| Compound | Space group | System | Theory | Remark | Result | expt. |
|---|---|---|---|---|---|---|
| GeBi2Te4 | - | isolated sheet | PBEsol | doubtful: the gap is so narrow that the bands may be inverted | hole mass (harmonic mean over directions) 0.452 m_e | - |
| strontium titanium oxide | P63/mmc | +2.4% biaxial strain in the (0001) plane | PBE | - | hole mass (harmonic mean over directions) 1.567 m_e; energy relative to the unstrained cell 12.26 meV/atom; mean in-plane stress, positive in tension 6.526 GPa | - |
| Sn3SiGe5C9 | P31m | +2% biaxial strain in the (0001) plane | PBEsol | - | hole mass (harmonic mean over directions) 0.341 m_e; energy relative to the unstrained cell 12.33 meV/atom; mean in-plane stress, positive in tension 7.442 GPa | - |
| alpha-Si3N4 | P31c | +0.5% biaxial strain in the (11-20) plane | GFN1-xTB (tight binding) | doubtful | hole mass (harmonic mean over directions) 2.502 m_e | - |
| paratellurite (tellurium(IV) oxide) | - | +3% biaxial strain in the (100) plane | PBEsol | - | hole mass (harmonic mean over directions) 2.442 m_e; energy relative to the unstrained cell 5.149 meV/atom; mean in-plane stress, positive in tension 1.957 GPa | - |
| zinc(II) oxide | F-43m | +5.4% shear strain between [001] and [110] | PBEsol | - | hole mass (harmonic mean over directions) 0.353 m_e; energy relative to the unstrained cell 6.885 meV/atom; shear stress 3.469 GPa | unstrained ZnO (wurtzite, P63mc): hole mass = 0.59 m_e (single value) |
| InGa3Se3S | P3m1 | - | MS2 | - | hole mass (harmonic mean over directions) 0.344 m_e | - |
| ScGe2SbTe5 | P3m1 | - | LDA | doubtful: the gap is so narrow that the bands may be inverted | hole mass (harmonic mean over directions) 0.076 m_e | - |
| potassium scandium hafnium oxide (KScHf2O6) | Amm2 | at 2.5 GPa | r2SCAN | - | hole mass (harmonic mean over directions) 1.742 m_e | - |
| GeC7 | P-43m | - | PBE | - | hole mass (harmonic mean over directions) 0.348 m_e | - |
| Ta3NbO10 | Amm2 | -3.6% biaxial strain in the (001) plane, other dimensions held | PBE | doubtful | hole mass (harmonic mean over directions) 1.794 m_e | - |
| orthorhombic ZnGeN2 | Pna21 | +3% biaxial strain in the (001) plane, other dimensions held | revPBE | - | hole mass (harmonic mean over directions) 0.380 m_e | - |